Simulation summary

Calculations on the (101) surface of scandium tungsten silicide ScWSi (No. 62) (slab: large) with r2SCAN meta-GGA yield an energy of fluorine adsorption with the regularized-restored SCAN (r²SCAN) functional of -2.71 eV.
With r2SCAN meta-GGA, we obtain for L12 MnNi3(111) (No. 221) an energy of fluorine adsorption with the regularized-restored SCAN (r²SCAN) functional of -0.852 eV.
Calculations on the (001) surface of barium nickel germanide BaNi2Ge2 (No. 139) with r2SCAN meta-GGA yield an energy of fluorine adsorption with the regularized-restored SCAN (r²SCAN) functional of -2.445 eV.
With r2SCAN meta-GGA, we obtain for the (001) surface of HfTiSb (I4/mmm) (slab: large) an energy of fluorine adsorption with the regularized-restored SCAN (r²SCAN) functional of -2.325 eV.
With r2SCAN meta-GGA, we obtain for the (0001) surface of Ir-Cu compound IrCu3 (No. 166) (slab: large) an energy of fluorine adsorption with the regularized-restored SCAN (r²SCAN) functional of -0.514 eV.
With r2SCAN meta-GGA, we obtain for the (010) surface of CaTi2N3 (Immm) an energy of fluorine adsorption with the regularized-restored SCAN (r²SCAN) functional of -2.274 eV.
Calculations on the (100) surface of Ti7WN8 (Fm-3m) with r2SCAN meta-GGA yield an energy of fluorine adsorption with the regularized-restored SCAN (r²SCAN) functional of -1.926 eV.
Calculations on II-Ni4Nb2O9(110) (slab: large) with r2SCAN meta-GGA yield an energy of fluorine adsorption with the regularized-restored SCAN (r²SCAN) functional of -0.194 eV.
With r2SCAN meta-GGA, we obtain for L11 NiCu(0001) an energy of fluorine adsorption with the regularized-restored SCAN (r²SCAN) functional of -0.78 eV.
Calculations on the lithium titanium nitride LiTi4N5 (No. 12) with r2SCAN meta-GGA yield an energy of fluorine adsorption with the regularized-restored SCAN (r²SCAN) functional of -1.726 eV.
Calculations on the (001) surface of tantalum cobalt silicide Ta4Co4Si7 (No. 139) (slab: large) with r2SCAN meta-GGA yield an energy of fluorine adsorption with the regularized-restored SCAN (r²SCAN) functional of -1.79 eV.
With r2SCAN meta-GGA, we obtain for the (001) surface of Hf-Zr-Ir compound HfZrIr (No. 62) an energy of fluorine adsorption with the regularized-restored SCAN (r²SCAN) functional of -2.983 eV.
With r2SCAN meta-GGA, we obtain for C15 TaBe2(111) an energy of fluorine adsorption with the regularized-restored SCAN (r²SCAN) functional of -2.191 eV.
With r2SCAN meta-GGA, we obtain for the (001) surface of zirconium tantalum nitride ZrTaN (No. 129) (slab: large) an energy of fluorine adsorption with the regularized-restored SCAN (r²SCAN) functional of -2.198 eV.
Calculations on the (10-14) surface of lanthanum hafnium nitride LaHfN2 (No. 166) with r2SCAN meta-GGA yield an energy of fluorine adsorption with the regularized-restored SCAN (r²SCAN) functional of -2.852 eV.
With r2SCAN meta-GGA, we obtain for the (311) surface of nickel indium oxide Ni2InO4 (No. 227) an energy of fluorine adsorption with the regularized-restored SCAN (r²SCAN) functional of -0.521 eV.
With r2SCAN meta-GGA, we obtain for the (221) surface of Fe-Ga compound Fe5Ga3 (No. 65) an energy of fluorine adsorption with the regularized-restored SCAN (r²SCAN) functional of -1.127 eV.
Calculations on the (010) surface of Nb-Ga compound Nb5Ga13 (No. 65) (slab: large) with r2SCAN meta-GGA yield an energy of fluorine adsorption with the regularized-restored SCAN (r²SCAN) functional of -0.922 eV.
Calculations on the (110) surface of Fe-Ga-Al compound Fe3GaAl2 (No. 47) with r2SCAN meta-GGA yield an energy of fluorine adsorption with the regularized-restored SCAN (r²SCAN) functional of -1.264 eV.
With r2SCAN meta-GGA, we obtain for the (001) surface of Mg-Zr-Be compound MgZr2Be2 (No. 127) (slab: large) an energy of fluorine adsorption with the regularized-restored SCAN (r²SCAN) functional of -3.053 eV.
With r2SCAN meta-GGA, we obtain for the (0001) surface of titanium lead oxide Ti6Pb2O (No. 164) an energy of fluorine adsorption with the regularized-restored SCAN (r²SCAN) functional of -2.967 eV.
With r2SCAN meta-GGA, we obtain for the (110) surface of Zr-Ti-Ir compound ZrTiIr (No. 107) (slab: large) an energy of fluorine adsorption with the regularized-restored SCAN (r²SCAN) functional of -2.878 eV.
With r2SCAN meta-GGA, we obtain for the (001) surface of TiVN (P4/nmm) an energy of fluorine adsorption with the regularized-restored SCAN (r²SCAN) functional of -1.221 eV.
Calculations on the (110) surface of Mn-Fe-Al compound MnFeAl2 (No. 47) with r2SCAN meta-GGA yield an energy of fluorine adsorption with the regularized-restored SCAN (r²SCAN) functional of -1.349 eV.
With r2SCAN meta-GGA, we obtain for Zr6O2N(0001) (No. 162) (slab: large) an energy of fluorine adsorption with the regularized-restored SCAN (r²SCAN) functional of -2.979 eV.
With r2SCAN meta-GGA, we obtain for the (31-2) surface of hafnium zirconium nitride Hf3Zr2N4 (No. 12) an energy of fluorine adsorption with the regularized-restored SCAN (r²SCAN) functional of -2.44 eV.
Calculations on the (001) surface of Zr-Tc-Tl compound Zr3Tc2Tl (No. 123) with r2SCAN meta-GGA yield an energy of fluorine adsorption with the regularized-restored SCAN (r²SCAN) functional of -2.625 eV.
Calculations on C15 ZrW2 with r2SCAN meta-GGA yield an energy of fluorine adsorption with the regularized-restored SCAN (r²SCAN) functional of -2.684 eV.
With r2SCAN meta-GGA, we obtain for the (201) surface of ruthenium niobium oxide RuNbO4 (No. 12) (slab: large) an energy of fluorine adsorption with the regularized-restored SCAN (r²SCAN) functional of -0.75 eV.
With r2SCAN meta-GGA, we obtain for the (100) surface of titanium gallium antimonide Ti6GaSb (No. 200) an energy of fluorine adsorption with the regularized-restored SCAN (r²SCAN) functional of -2.716 eV.
Calculations on the (001) surface of hafnium aluminum germanide Hf2AlGe3 (No. 38) with r2SCAN meta-GGA yield an energy of fluorine adsorption with the regularized-restored SCAN (r²SCAN) functional of -1.335 eV.
With r2SCAN meta-GGA, we obtain for the (010) surface of Li2Ta3N5 (C2/m) an energy of fluorine adsorption with the regularized-restored SCAN (r²SCAN) functional of -2.171 eV.